DFT results

With DFT-PBEsol, we obtain for MgPbS2 [R-3m] a harmonic average of the effective mass of holes over crystal directions of 0.324 m_e, an arithmetic mean of the Voigt and Reuss shear moduli of 35.69 GPa, an E<sub>VRH</sub> of 91.12 GPa, an elastic tensor component C<sub>11</sub> of 106.5 GPa and an elastic tensor component C<sub>12</sub> of 42.24 GPa.
Calculations on YS<sub>2</sub> [C2/m] with DFT (LDA) yield a harmonic average of the effective mass of holes over crystal directions of 0.918 m_e.
Calculations on Sc<sub>2</sub>VAsO<sub>8</sub> [I-4m2] with DFT-r2SCAN (remark: doubtful: two programs disagree under PBEsol) yield a harmonic average of the effective mass of holes over crystal directions of 3.555 m_e.
Calculations on WMoSTeSe2 [Cm] with rev-vdW-DF2 yield a harmonic average of the effective mass of holes over crystal directions of 1.392 m_e and an enthalpy of mixing ΔH<sub>mix</sub> from the Pm end members WMoSSe<sub>3</sub> and WMoSTe<sub>3</sub> of 2.485 meV/atom.
With DFT-PBEsol, we obtain for Cs2SeTeS [Cc] a harmonic average of the effective mass of holes over crystal directions of 2.124 m_e and an enthalpy of mixing ΔH<sub>mix</sub> from the Cmc21 end members Cs<sub>2</sub>SeS<sub>2</sub> and Cs<sub>2</sub>SeTe<sub>2</sub> of 17.74 meV/atom.
With DFT-PBEsol, we obtain for BiGaO<sub>3</sub> [Cm] a harmonic average of the effective mass of holes over crystal directions of 0.854 m_e.
With r2SCAN+D3(BJ), we obtain for CaSn<sub>2</sub>S<sub>5</sub> [Pmmn] a harmonic average of the effective mass of holes over crystal directions of 0.832 m_e.
With DFT (LDA), we obtain for CdMg<sub>3</sub>Zn<sub>2</sub>O<sub>6</sub> [Cm] (remark: doubtful) a harmonic average of the effective mass of holes over crystal directions of 0.943 m_e.
Calculations on a sheet of ZrPt<sub>4</sub>S<sub>5</sub>Se<sub>5</sub> [Cm] (2L) with r2SCAN+D3(BJ)-ATM yield a harmonic average of the effective mass of holes over crystal directions of 1.052 m_e.
Calculations on InAl<sub>4</sub>PSb<sub>4</sub> [I-4] with WC yield a harmonic average of the effective mass of holes over crystal directions of 0.196 m_e.
Calculations on a sheet of HfTiSnS6 [Cm] (2 layers) with DFT (LDA) yield a harmonic average of the effective mass of holes over crystal directions of 0.343 m_e.
With DFT-HSE06, we obtain for Fr<sub>4</sub>NaAg<sub>3</sub>S<sub>4</sub> [C2/m] a harmonic average of the effective mass of holes over crystal directions of 1.175 m_e.
Calculations on K<sub>2</sub>SCl<sub>6</sub> [Fm-3m] with DFT-HSE06 yield a harmonic average of the effective mass of holes over crystal directions of 2.025 m_e.
With PBEsol+D3(BJ), we obtain for a sheet of In7GaSe5S3 [Pm] (2 layers) a harmonic average of the effective mass of holes over crystal directions of 3.256 m_e.
With r2SCAN+rVV10, we obtain for a sheet of Pt<sub>3</sub>SeS<sub>5</sub> [Cm] (1L) a harmonic average of the effective mass of holes over crystal directions of 1.237 m_e.
Calculations on Ba<sub>3</sub>SiO<sub>5</sub> [P-43m] with DFT-r2SCAN (remark: doubtful) yield a harmonic average of the effective mass of holes over crystal directions of 1.034 m_e.